Computed values

Within GAM, a (110)-oriented intermetallic AgCu<sub>2</sub>Al surface in P4mm, No. 99 (8.7 Å thick) is found to have a work function of 4.53 eV. Within DFT (r2SCAN), intermetallic Ta<sub>3</sub>W<sub>4</sub>Cr in P4/mmm, No. 123 is found to have a lattice constant a of 3.174 Å and a lattice constant c of 12.73 Å.